| compound | system | method | quadrupole coupling eQVzz/h of ¹³⁷Ba [MHz] | net spin on the atom (in its Voronoi cell) [electrons] |
|---|---|---|---|---|
| m-HfO<sub>2</sub> | titanium–barium defect pair (Ti<sub>Hf</sub>–Ba<sub>Hf</sub>), charge -3, spin 1/2, about C1 symmetry, nucleus: Ba with 8 O at 2.39 to 3.37 Å, part of the defect, 3.64 Å from the atom with the most spin | DD-PBE0 on HSE06 geometries | 100 | 0.000 |